Formula, Space group, Case, Functional, Remark, Result
In7GaSe4S4, P3m1, -, BEEF-vdW, -, calculated band gap 0.77 eV
In2ZrBr2I4, C2/m, -, r2SCAN0, -, calculated lowest direct bandgap 3.447 eV
LaNb2Al4, I4/mmm, -, PBEsol, -, density of states within about 0.2 eV of the Fermi energy 0.799 states/eV per atom; arithmetic mean of the Voigt and Reuss shear moduli 57.46 GPa; Hill Young's modulus E_H 146.4 GPa; c11 191.6 GPa; c12 78.53 GPa; c13 70.20 GPa
La3TiO4Cl5, Pnma, -, r2SCAN, -, volume per atom 19.4 Å3/atom
La2Cu2AlInGa4, Pmm2, in the unit cell of La2Au2AlInGa4, r2SCAN, -, "density of states within about 0.2 eV of the Fermi energy 0.295 states/eV per atom; arithmetic mean of the Voigt and Reuss shear moduli 40.93 GPa; Hill Young's modulus E_H 99.87 GPa; Voigt-Reuss-Hill Poisson ratio ν_VRH 0.220; longitudinal acoustic velocity (polycrystalline average) 4.212 km s⁻¹; speed of sound (shear waves, polycrystal) 2.524 km s⁻¹"
KCd2Hg2As3, R-3m, -, SCAN+rVV10, -, calculated band gap 0.00 eV
Si3H10Cl2N2O4, P-1, -, rVV10, -, arithmetic mean of the Voigt and Reuss shear moduli 3.95 GPa; Hill Young's modulus E_H 10.97 GPa; Voigt-Reuss-Hill Poisson ratio ν_VRH 0.388
URu2Si2, I4/mmm, -, PBEsol+SOC, not the ground state, magnetization M 0.00 μ_B/atom
Kr, Fm-3m, -, rVV10, -, arithmetic mean of the Voigt and Reuss shear moduli 2.80 GPa; Hill Young's modulus E_H 7.18 GPa; c11 7.61 GPa; c12 4.55 GPa; c44 4.18 GPa
Zn2In3AlO8, R-3m, -, r2SCAN, doubtful, m_h* (harmonic average over directions) 1.441 m₀
Fe3Co4Ge, P4/mmm, -, PET-OMat-S (machine-learned potential), -, "c44 120.2 GPa; Voigt-Reuss-Hill Poisson ratio ν_VRH 0.305; longitudinal acoustic velocity (polycrystalline average) 5.524 km s⁻¹; speed of sound (shear waves, polycrystal) 2.925 km s⁻¹; θ_D^el 429.3 K"
CuSn6Sb2, P-62m, -, PET-OMat-S (machine-learned potential), -, volume per atom 26.8 Å3/atom
V4Au, Fmmm, in the unit cell of Ta4Au, r2SCAN, -, calculated band gap 0.00 eV
NiAuSn, F-43m, -, r2SCAN, -, reflectance at 589 nm 46.24 %; refractive index at 589 nm 3.029; extinction coefficient at 589 nm 2.511; refractive index at 193 nm 1.192; extinction coefficient at 193 nm 1.718
Mg3ScTe4, Cmmm, in the unit cell of Mg3YTe4, PBEsol, -, mean NN distance 2.988 Å; average Sc-site bond length (6 nearest neighbors) 2.983 Å
Sc2ZnSb4, P-4m2, ε_biax = +0.8% in the (001) plane, vdW-DF2, -, calculated band gap 0.00 eV
Cd2ZnS2Se, Cmc21, -, PBEsol, -, E_form -0.65 eV/atom
MgHf4N5, Immm, -, rev-vdW-DF2, doubtful: it includes the strain energy of another functional's geometry, E_form -1.93 eV/atom
scandium monophosphide (ScP), Fm-3m, in the unit cell of GaP, MACE-MPA-0 (machine-learned potential), -, arithmetic mean of the Voigt and Reuss shear moduli 98.69 GPa; Hill Young's modulus E_H 243.6 GPa; c11 419.1 GPa; c12 19.68 GPa; c44 58.97 GPa; Voigt-Reuss-Hill Poisson ratio ν_VRH 0.234
ordered MgP0.5Sb1.5, Cmc2_1, -, r2SCAN, -, mass density 3.945 g/cm3; mean NN distance 2.622 Å; lattice parameter along the a axis 13.56 Å; lattice constant b 7.680 Å; c-axis lattice parameter 7.190 Å; first-shell ⟨d⟩ at the Sb site 2.558 Å
C3H3BrO2, Cmc2_1, pressure: 3 GPa, HSE06+D3, -, calculated lowest direct bandgap 4.022 eV; median ħω of optical transitions 10.43 eV
ZnTi2O4, Fd-3m, -, GFN1-xTB (tight binding), -, volume per atom 10.1 Å3/atom
Hf3NbFe4, P4/mmm, -, HSE06, -, magnetization M 0.19 μ_B/atom
Ca6SnSiO2, P4/mmm, P4/mmm atomic arrangement with 67% mixed pairs, revPBE0, -, calculated band gap 0.95 eV